DFT results

Formula	Case	Method	Remark	Result
Al₂SiO₅ (amorphous)	reaction Al-O + HCl → Al-Cl + H-O of one molecule with one Al-O bond, at one representative 1.81 Å Al–O bond, attacked Al coordinated by 4 O, leaving O by 1 Si and 2 Al at 112° and 122° to that bond	r²SCAN on r²SCAN+rVV10 geometries	barely checked against measurements; a learned potential made the glass; other bonds change too; probably about 0.2 eV too low, to judge by coupled cluster on molecules; the search is unsure in glasses with a metal	transition-state energy (relative to the free gas and the empty glass) 2.30 eV
amorphous CaMgSi2O6	reaction Si-O + HF → Si-F + H-O of one molecule with one Si-O bond, mean over 2 typical bonds	PBE0-D3(BJ) on r²SCAN+rVV10 geometries	barely checked against measurements; a learned potential made the glass; probably about 0.2 eV too low, to judge by coupled cluster on molecules; the search is unsure in glasses with a metal; many such bonds gave no path; the molecule may have easier ways to react	transition-state energy (relative to the free gas and the empty glass) 0.86 eV
amorphous TeO2	reaction Te-O + H2O → Te-OH + H-O of one molecule with one Te-O bond, at one 1.86 Å bond picked as typical, with the attacked Te bonded to 4 O, and the leaving O to 2 Te at an angle of 156° to the bond	PBE0-D3(BJ) on r²SCAN+rVV10 geometries	barely checked against measurements; a learned potential made the glass; other bonds change too; probably about 0.2 eV too low, to judge by coupled cluster on molecules	transition-state energy (relative to the free gas and the empty glass) 1.31 eV; activation barrier (from the molecule's lowest state beside the bond) 1.72 eV
non-crystalline SiC hydrogenated to 42 at.% H (cell formula Si₄₀C₄₄H₆₀)	reaction Si-C + HCl → Si-Cl + H-C of one molecule with one Si-C bond, one site picked for a low TS, d(Si–C) = 1.9 Å, CN(attacked Si) = 4 C, CN(leaving C) = 4 Si, ∠Si–C–Si = 84°, 104°, 136° to the bond	r²SCAN on r²SCAN+rVV10 geometries	barely checked against measurements; the glass is a bond-switching model; probably about 0.2 eV too low, to judge by coupled cluster on molecules; the highest of 2 saddles	transition-state energy (relative to the free gas and the empty glass) 0.78 eV; activation barrier (from the molecule's lowest state beside the bond) 0.64 eV
borosilicate glass with four B to 15 Si (modelled as Si30B8O72)	reaction Si-O + H2 → Si-H + H-O of one molecule with one Si-O bond, at one 1.63 Å bond picked as typical, with the attacked Si bonded to 4 O, and the leaving O to 2 Si at an angle of 124° to the bond	r²SCAN on r²SCAN+rVV10 geometries	barely checked against measurements; the glass is a bond-switching model; probably about 0.2 eV too low, to judge by coupled cluster on molecules	transition-state energy (relative to the free gas and the empty glass) 2.77 eV; activation barrier (from the molecule's lowest state beside the bond) 2.80 eV
As₂Se₃ (amorphous)	reaction As-As + H2 → As-H + H-As of one molecule with one As-As bond, one bond chosen as typical (2.54 Å), attacked As coordinated by 2 Se and 1 As, leaving As by 2 Se and 1 As, angles to the bond 86°, 96°	rev-vdW-DF2 on r²SCAN+rVV10 geometries	barely checked against measurements; a learned potential made the glass; probably about 0.2 eV too low, to judge by coupled cluster on molecules	transition-state energy (relative to the free gas and the empty glass) 1.63 eV; activation barrier (from the molecule's lowest state beside the bond) 1.46 eV
organosilicate glass (SiCOH) with one methyl group to each Si (modelled as Si22C22O33H66)	reaction Si-CH3 + H2S → Si-SH + CH4 of one molecule with one Si-CH3 bond, at one 1.84 Å bond picked as typical, with the attacked Si bonded to O at 1.63, O at 1.63, O at 1.63 and C at 1.84 Å, and the leaving C to 3 H and 1 Si at angles of 111°, 111° and 111° to the bond	r²SCAN on r²SCAN+rVV10 geometries	barely checked against measurements; the glass is a bond-switching model; probably about 0.2 eV too low, to judge by coupled cluster on molecules	transition-state energy (relative to the free gas and the empty glass) 2.65 eV; activation barrier (from the molecule's lowest state beside the bond) 2.44 eV
TiSi₂O₆ (amorphous)	reaction Si-O + NH3 → Si-NH2 + H-O of one molecule with one Si-O bond, for one representative 1.63 Å Si–O bond, attacked Si coordinated by 4 O, leaving O by 2 Si, Si–O–Si angle 126°	PBE0-D3(BJ) on r²SCAN+rVV10 geometries	barely checked against measurements; a learned potential made the glass; other bonds change too; probably about 0.2 eV too low, to judge by coupled cluster on molecules; the search is unsure in glasses with a metal; counted from a lower form of the glass	transition-state energy (relative to the free gas and the empty glass) 1.73 eV
amorphous Si2N2O	reaction Si-N + CH3OH → Si-OCH3 + H-N of one molecule with one Si-N bond, at one 1.72 Å bond picked as typical, with the attacked Si bonded to 4 N, and the leaving N to 3 Si at angles of 118° and 128° to the bond	r²SCAN+rVV10	barely checked against measurements; a learned potential made the glass; other bonds change too; probably about 0.2 eV too low, to judge by coupled cluster on molecules; the attacked bond doesn't fully break	transition-state energy (relative to the free gas and the empty glass) 3.31 eV; activation barrier (from the molecule's lowest state beside the bond) 0.66 eV
organosilicate glass (SiCOH) with CH3/Si = 1/3 (Si₃₀C₁₀O₅₅H₃₀ model)	reaction Si-O + CH3OH → Si-OCH3 + H-O of one molecule with one Si-O bond, for one representative 1.6 Å Si–O bond, attacked Si coordinated by 4 O, leaving O by 2 Si, Si–O–Si angle 147°	r²SCAN+rVV10	barely checked against measurements; the glass is a bond-switching model; probably about 0.2 eV too low, to judge by coupled cluster on molecules; leaves out any barrier to the bond's final parting	transition-state energy (relative to the free gas and the empty glass) 1.67 eV; activation barrier (from the molecule's lowest state beside the bond) 2.08 eV
H-free a-SiO_xC_y with 9 at.% C (cell composition Si₄₂C₁₀O₆₄)	reaction Si-C + CH3OH → Si-OCH3 + H-C of one molecule with one Si-C bond, reaction at Si having 2 Si–O and 2 Si–C bonds, cleaving a representative 1.92 Å bond to C that is 4-fold coordinated by Si at 100°, 110° and 113° to the cleaved bond	rev-vdW-DF2 on r²SCAN+rVV10 geometries	barely checked against measurements; the glass is a bond-switching model; probably about 0.2 eV too low, to judge by coupled cluster on molecules	transition-state energy (relative to the free gas and the empty glass) 3.22 eV; activation barrier (from the molecule's lowest state beside the bond) 3.77 eV
GeS₂ (amorphous)	reaction S-S + CH3OH → S-OCH3 + H-S of one molecule with one S-S bond, averaged over 3 representative bonds	rev-vdW-DF2 on r²SCAN+rVV10 geometries	barely checked against measurements; a learned potential made the glass; probably about 0.2 eV too low, to judge by coupled cluster on molecules	transition-state energy (relative to the free gas and the empty glass) 2.26 eV; activation barrier (from the molecule's lowest state beside the bond) 2.58 eV